DFT results

Within r²SCAN, K2AgZnF6 [P4/mmm] (remark: the magnetic order is undecided) is found to have a magnetization M of 0.0 μB/atom.
La6NiAl2 [Immm] was studied in r²SCAN, where its magnetization M equals 0.0 μB/atom.
Li4SnS3 [Pmmn] was studied in r²SCAN, where its magnetization M equals 0.0 μB/atom.
orthorhombic NiLiGe [Pnma] was studied in r²SCAN, where its magnetization M equals 0.0 μB/atom.
Within r²SCAN, rhombohedral Al8ZrC7 [R-3m] is found to have a magnetization M of 0.0 μB/atom.
Within r2SCAN+U, rhombohedral PdCoCs2F6 [R-3m] is found to have a magnetization M of 0.2 μB/atom.
monoclinic CaSiH6 [C2/c] was studied in GGA-PBE, where its magnetization M equals 0.0 μB/atom.
Within GGA-PBE, hexagonal lithium manganese borate is found to have a magnetization M of 0.0 μB/atom.